Within HSE06 hybrid DFT, Bi4O14Ta3 in C2/c is found to have a largest unsigned sphere-projected magnetic moment among oxygen sites of 0.13 μB. Within r2SCAN+rVV10, AsBa2GaSb in P21/m is found to have a calculated electronic band gap Eg with SOC included of 0.00 eV.